Computed values

1. Cs<sub>2</sub>Hg<sub>2</sub>SnBr<sub>4</sub> [I4/mmm, #139]: r²SCAN+rVV10 formation energy per atom -1.2 eV atom⁻¹
2. Cs<sub>3</sub>Bi<sub>2</sub>Cl<sub>9</sub> (cesium nonachlorodibismuthate) [P-3m1, #164]: r²SCAN+rVV10 shifted to the HSE06 gap n<sub>∞</sub> 1.91, ε<sub>∞</sub> 3.65, real part of the complex refractive index at 589 nm 1.98, long-wavelength Δn 0.003, birefringence at 589 nm 0.004, Abbe coefficient 17